Computed values

We ran ωB97M-V//ωB97X-D3(BJ) on the gas-phase ion-pair formation e⁻ + BCl(NMe2)2 → BCl(NMe2)⁺ + NMe2⁻ + e⁻ (remark: not checked against measurements) and found that its 0 K thermochemical threshold energy is 10.64 eV.